* Rh2Ni2Mg3In in Fmmm: RPA@r2SCAN energy of mixing from RhNiMg2 and RhNiIn2 in the P4/mmm structure -50.91 meV/atom